Simulation summary

Crystal & Symmetry & System & Method & Result \\
\hline
chalcopyrite-type CuPN2 & - & - & DFT (PBEsol) & lowest q = 0 optical phonon frequency ν_opt (minus sign if imaginary) 118.8 1/cm; lattice thermal conductivity parallel to c (300 K) 18.90 W/(m K) \\
tetragonal LiLa2CuO2S2 & P-4m2 & biaxial ε∥ = +1.6%, (100) plane & r2SCAN meta-GGA & lowest q = 0 optical phonon frequency ν_opt (minus sign if imaginary) 60.17 1/cm; mean clamped-ion dielectric constant 5.723; zero-frequency electronic refractive index (directional average) 2.392 \\
trigonal WNbMo4 & P-3m1 & - & HSE06 hybrid DFT & lowest q = 0 optical phonon frequency ν_opt (minus sign if imaginary) 172.6 1/cm \\
rhombohedral HgSiF6 & R-3 & lattice parameters set to HgGeF6 values & r2SCAN meta-GGA & lowest q = 0 optical phonon frequency ν_opt (minus sign if imaginary) 96.66 1/cm \\
trigonal ZnO & P3m1 & biaxial ε∥ = -2.4%, (0001) plane & HSE06 hybrid DFT & lowest q = 0 optical phonon frequency ν_opt (minus sign if imaginary) 56.72 1/cm \\
monoclinic MgCdZnSe3 & Cm & - & r2SCAN meta-GGA & lowest q = 0 optical phonon frequency ν_opt (minus sign if imaginary) 52.35 1/cm; Tr(κL)/3 at 300 K 6.727 W/(m K); mean κ_lat of the monoisotopic crystal at T = 300 K 6.947 W/(m K) \\
NbC & Cmcm & on the lattice of NbB & PET-OMat-S (machine-learned potential) & lowest q = 0 optical phonon frequency ν_opt (minus sign if imaginary) 128.4 1/cm \\
rhombohedral Rb2AuF & R-3m & - & GAM & lowest q = 0 optical phonon frequency ν_opt (minus sign if imaginary) 53.44 1/cm; mean clamped-ion dielectric constant 3.242; zero-frequency electronic refractive index (directional average) 1.800; refractive index difference ne − no -0.173 \\